Calculations on substitutional chlorine on the oxygen site (next to 2 In and 1 Ir) in IrInO₄ (P2₁/c) (1 in 16) with r²SCAN yield a lattice parameter along the a axis of 5.802 Å, a b lattice parameter of 4.751 Å, a length of lattice vector c of 5.579 Å, an average of the 3 shortest interatomic distances from the doping site of 2.352 Å and a relative variation of the volume per atom of 3.479 %.
Calculations on Ta₄Nb₃N₇ (P-6m2) with r²SCAN yield a lattice parameter along the a axis of 2.944 Å and a length of lattice vector c of 20.17 Å.
Calculations on Sc6Sn2N (Fm-3m) with r²SCAN yield a lattice parameter along the a axis of 8.973 Å, a volumetric mass density of 4.791 g/cc, a ⟨d_NN⟩ of 2.413 Å and a shortest interatomic distance of 2.196 Å.
Calculations on substitutional nitrogen on the oxygen site (5-fold site) in CaPdO₃ (Cmcm) (1 in 30) with HSE yield a lattice parameter along the a axis of 3.074 Å, a b lattice parameter of 9.930 Å, a length of lattice vector c of 7.307 Å, an average of the 2 shortest interatomic distances from the doping site of 1.959 Å and a relative variation of the volume per atom of 0.390 %.
Calculations on substitutional silver on the nickel site (site 1 of 4) in Ni₂InSn (Pmm2) (1 in 12) with r²SCAN yield a lattice parameter along the a axis of 4.399 Å, a b lattice parameter of 5.293 Å, a length of lattice vector c of 8.988 Å, an average of the 10 shortest interatomic distances from the doping site of 2.718 Å and a relative variation of the volume per atom of 2.674 %.
Calculations on Cl substituting for S (site 3 of 5) in Zr2Sn3S5Se5 (P3m1) (1 in 15) with r2SCAN+D3(BJ) yield a lattice parameter along the a axis of 3.740 Å, a length of lattice vector c of 30.32 Å, an average of the 3 shortest interatomic distances from the doping site of 2.757 Å and a relative variation of the volume per atom of 0.069 %.
With r²SCAN, we obtain for substitutional gold on the cobalt site (11-fold site) in FeCo₂Ge₂ (Pmma) (1 in 12) a lattice parameter along the a axis of 5.028 Å, a b lattice parameter of 3.808 Å, a length of lattice vector c of 6.824 Å, an average of the 11 shortest interatomic distances from the doping site of 2.626 Å and a relative variation of the volume per atom of 3.109 %.
With r²SCAN, we obtain for substitutional lead on the indium site in InSn₂Br₅ (Fmmm) (1 in 4) a lattice parameter along the a axis of 11.79 Å, a b lattice parameter of 11.86 Å, a length of lattice vector c of 14.53 Å, an average of the 10 shortest interatomic distances from the doping site of 3.411 Å and a relative variation of the volume per atom of -0.985 %.
With HSE, we obtain for CsLi₂YBr₆ (P1) a lattice parameter along the a axis of 7.413 Å, a b lattice parameter of 7.784 Å and a length of lattice vector c of 7.958 Å.
Calculations on Ga2Al4P3Sb3 (Pm) with r²SCAN yield a lattice parameter along the a axis of 7.125 Å, a b lattice parameter of 4.113 Å and a length of lattice vector c of 10.08 Å.
With r²SCAN, we obtain for ScZnIn₂ (Cmcm) a lattice parameter along the a axis of 6.220 Å, a b lattice parameter of 10.49 Å and a length of lattice vector c of 5.011 Å.
With GGA-PBEsol, we obtain for a (100) film of RbCuF3 (about 12 Å thick) a lattice parameter along the a axis of 5.888 Å, a b lattice parameter of 7.943 Å, a ⟨d_NN⟩ of 2.063 Å and a thickness between the outermost atoms of 11.30 Å.
With r²SCAN, we obtain for PbAl2ZrO6 (R3) a lattice parameter along the a axis of 5.271 Å and a length of lattice vector c of 13.45 Å.
With r²SCAN, we obtain for V2RhPd2 (I4/mmm) a lattice parameter along the a axis of 2.706 Å, a length of lattice vector c of 18.95 Å, a volumetric mass density of 9.995 g/cc, a ⟨d_NN⟩ of 2.649 Å and a shortest interatomic distance of 2.631 Å.
With r²SCAN, we obtain for Ba₂LaFe₃O₉ (P-3m1) a lattice parameter along the a axis of 5.559 Å and a length of lattice vector c of 6.782 Å.
Calculations on substitutional antimony on the tellurium site (site 2 of 3) in ordered ZnS₀.₂₅Te₀.₇₅ (R3m) (1 in 12) with r²SCAN yield a lattice parameter along the a axis of 4.190 Å, a length of lattice vector c of 41.38 Å, an average of the 4 shortest interatomic distances from the doping site of 2.579 Å and a relative variation of the volume per atom of -0.183 %.
Calculations on RuCu₃O₆ (R-3) with r²SCAN yield a lattice parameter along the a axis of 8.737 Å and a length of lattice vector c of 9.132 Å.
With r²SCAN, we obtain for Pd₃Au₇ (C2/m) a lattice parameter along the a axis of 14.58 Å, a b lattice parameter of 4.080 Å and a length of lattice vector c of 5.732 Å.
Calculations on K₃NbSe₂Te₂ (Fmm2) with r²SCAN yield a lattice parameter along the a axis of 10.86 Å, a b lattice parameter of 12.54 Å and a length of lattice vector c of 8.581 Å.
Calculations on substitutional tantalum on the scandium site (site 3 of 3) in ordered Mg₀.₂Zn₀.₈Sc (P4/mmm) (1 in 20) with r²SCAN yield a lattice parameter along the a axis of 3.331 Å, a length of lattice vector c of 17.29 Å, an average of the 13 shortest interatomic distances from the doping site of 3.067 Å and a relative variation of the volume per atom of -1.498 %.
With r²SCAN, we obtain for B substituting for Zn in zinc-blende ZnSe (F-43m) (1 in 16) a lattice parameter along the a axis of 5.643 Å, an average of the 4 shortest interatomic distances from the doping site of 2.151 Å and a relative variation of the volume per atom of -1.197 %.
Calculations on substitutional gallium on the platinum site (next to 4 Au and 8 Pt) in Pt₆AuIn (P4/mmm) (1 in 24) with r²SCAN yield a lattice parameter along the a axis of 4.024 Å, a length of lattice vector c of 7.919 Å, an average of the 12 shortest interatomic distances from the doping site of 2.811 Å and a relative variation of the volume per atom of -0.027 %.
With r²SCAN, we obtain for substitutional germanium on the aluminum site in Ga₃AlNP₃ (Pmm2) (1 in 4) a lattice parameter along the a axis of 3.699 Å, a b lattice parameter of 3.714 Å, a length of lattice vector c of 10.39 Å, an average of the 4 shortest interatomic distances from the doping site of 2.331 Å and a relative variation of the volume per atom of 0.332 %.
With GGA-PBEsol, we obtain for Ir2Rh3Co5 (P3m1) a lattice parameter along the a axis of 2.625 Å and a length of lattice vector c of 20.63 Å.
Calculations on Hf substituting for Zr (8-fold site) in Zr5Ge3O (P-31m) (1 in 30) with r²SCAN yield a lattice parameter along the a axis of 7.999 Å, a length of lattice vector c of 5.616 Å, an average of the 8 shortest interatomic distances from the doping site of 2.808 Å and a relative variation of the volume per atom of -0.132 %.
With r²SCAN, we obtain for CsPbAs (Cm) a lattice parameter along the a axis of 7.594 Å, a b lattice parameter of 4.393 Å and a length of lattice vector c of 7.309 Å.
With r²SCAN, we obtain for Mg₃Sc₄Ru (P4/mmm) a lattice parameter along the a axis of 3.250 Å, a length of lattice vector c of 16.51 Å, a volumetric mass density of 3.369 g/cc, a ⟨d_NN⟩ of 3.019 Å and a shortest interatomic distance of 2.752 Å.
Calculations on SrMgHfPt₂ (I-4m2) with r²SCAN yield a lattice parameter along the a axis of 4.372 Å and a length of lattice vector c of 11.75 Å.
With r²SCAN, we obtain for substitutional antimony on the tellurium site (site 3 of 6) in MgCd₂Zn₃Te₆ (Pm) (1 in 12) a lattice parameter along the a axis of 7.769 Å, a b lattice parameter of 4.399 Å, a length of lattice vector c of 11.08 Å, an average of the 4 shortest interatomic distances from the doping site of 2.688 Å and a relative variation of the volume per atom of -0.112 %.
Calculations on CaIrP (P2₁3) with r²SCAN yield a lattice parameter along the a axis of 6.183 Å.
Calculations on Co₃Ga₂Al₂ (R-3m) with GGA-PBEsol yield a lattice parameter along the a axis of 3.993 Å, a length of lattice vector c of 19.20 Å, a volumetric mass density of 6.955 g/cc, a ⟨d_NN⟩ of 2.409 Å and a shortest interatomic distance of 2.394 Å.
With r²SCAN, we obtain for substitutional nitrogen on the oxygen site in CaCo₃V₄O₁₂ (Im-3) (1 in 24) a lattice parameter along the a axis of 7.313 Å, an average of the 3 shortest interatomic distances from the doping site of 1.887 Å and a relative variation of the volume per atom of -0.016 %.